First-principles data

We ran the study of adsorption in HSE06 (starting from r²SCAN's structures) on the (001) surface of CuIn2PSe2 (I-4m2) and found that its E_ads(H) from HSE06 is 1.47 eV.